Calculated properties

| crystal | symmetry | case | functional | remark | result |
|---|---|---|---|---|---|
| TaN | P-6m2 | Au on Ta's site, rich limits set by the pure elements or spontaneous vacancies, ignoring other compounds | PBEsol on r2SCAN geometries | not checked against measurements | solution energy (Ta-rich, Au from bulk Au) 5.56 eV; solution energy (N-rich, Au from bulk Au) 2.89 eV |
| amorphous phase of In-Ga-Zn-O with 3:2:1 cation stoichiometry | - | In atom (bonded to 6 O; 3.99 Å from the defect) at an O vacancy holding one H (charge -1; as H on metal; the missing O was bonded to 2 In, 1 Ga and 1 Zn; nearest metals Zn at 1.8 Å, Ga at 2.0 Å, In at 2.2 Å, In at 2.6 Å and In at 3.3 Å) | LAK on r2SCAN geometries | such values missed their lab check, which had only other elements; a learned potential made the glass; it may ionize in a larger cell; metals trap two of the electrons, and in HSE06 such forms are almost never as stable as charge +1; includes a lasting rearrangement of the glass | quadrupole coupling C_Q of ¹¹⁵In 125 MHz |
| amorphous phase of In-Ga-Zn-O with 1:3:6 cation stoichiometry | - | Zn atom (bonded to 4 O; 2.98 Å from the defect) (the higher in coupling of 2 such) at interstitial H (charge -1; as H on metal; nearest metals In at 1.8 Å, Zn at 1.9 Å, Zn at 2.5 Å, Zn at 3.0 Å and Zn at 3.0 Å) | HSE06 on r2SCAN geometries | such values missed their lab check; a learned potential made the glass; usually not the lowest form at this charge | quadrupole coupling C_Q of ⁶⁷Zn 11.9 MHz |
| Hf2Si2O5N2 in non-crystalline form | - | reaction Hf-O + H2 → Hf-H + H-O of one molecule with one Hf-O bond, one Hf–O bond, d = 2.21 Å, picked to give a low TS energy, attacked Hf with CN(O) = 6, leaving O with CN(Hf) = 3, angles to the bond 99° and 137°, before the molecule approaches | r2SCAN+rVV10 | a learned potential made the glass | Bader charge of the attacked Hf 2.64 e; Bader charge of the leaving O -1.29 e |
| hexagonal La2O3 | - | N at the O position (N_O), net magnetization 0 μB (q = +1), 1 μB (q = 0), metastable geometry for q = 0 | HSE06 hybrid DFT | one charge is never the lowest (negative U); the host also self-traps holes; such energies were too low in their lab check | vertical emission energy if radiative (hole capture at charge 0) 3.22 eV |
| SiBr2Cl* → SiBrCl* + Br* on the Si-terminated Mo5Si3(110) surface | - | - | optB88-vdW//rev-vdW-DF2 | not checked against measurements | reaction energy (each species adsorbed separately) -1.00 eV |
| surface reaction CH3CH2I_ads → CH2CH2I_ads + H_ads on Ru(0001) with 5.9 × 10¹⁴ cm⁻² of preadsorbed Cl | - | periodic surface cell of 1.02 square nanometres | RPBE//rev-vdW-DF2 | the barrier may be too high, as the path starts above the reactants' lowest state; any barrier to entering the layer is left out | energy of the transition state relative to the gas-phase reactant 1.53 eV |
| non-crystalline In-Ga oxide of metal composition In:Ga = 2:1 | - | In atom (bonded to 6 O at 2.11 to 2.39 Å), undefected host, quenched structure no. 8 | r2SCAN meta-GGA | such values missed their lab check, which had only other elements; a learned potential made the glass | quadrupole coupling C_Q of ¹¹⁵In -214 MHz; field-gradient asymmetry η 0.23 |
| V_Ga near the HfO2/GaN(0001) interface | - | GaN side of interface 1, the Ga-face (0001) of GaN facing HfO2, 0.9 Å in, 3 N and 1 O neighbours | HISS | one site in one model; includes a wider rearrangement of the stack; the same calculation in HSE06 missed its lab check | effective correlation energy U (charge -1) 0.44 eV |
| near-interfacial N atom occupying one O site in a stack of SiO2 on the polar planes of 4H-SiC | - | 0.9 Å into the amorphous SiO2 from interface 1, the Si face (0001) of 4H-SiC against SiO2, site bonded to 2 Si | HSE06 hybrid DFT | one site in one model | net spin moment (charge state -1) 0.00 μB; length of the N atom's shortest bond, to Si (charge state -1) 1.599 Å; intrinsic atomic orbital (IAO) charge of the N atom (charge state -1) -1.21 e |
| 3-atom gold nucleus on the surface of monolayer MoSe2 | - | lowest-energy structure found, unreacted with the surface | GGA-PBEsol | the same calculation in r2SCAN+rVV10 missed its lab check | binding energy per atom against isolated adatoms (positive if bound) 0.96 eV; energy to detach one atom as an isolated adatom 1.14 eV; energy per atom relative to the bulk metal 1.67 eV; binding energy per atom against free atoms (positive if bound) 2.06 eV |
| atomic I adsorbed on Co/Si-terminated CoSi(100) precovered with 3.2 Me-amd per nm² | - | 1.56 nm² cell, Me-amd: N,N'-dimethylacetamidinate | r2SCAN+rVV10//rev-vdW-DF2 | the same calculation in rev-vdW-DF2 missed its lab check on clean surfaces; the layer has a lower arrangement that the search missed; the slab's lower magnetic state isn't used | adsorption energy (negative if bound) -2.75 eV |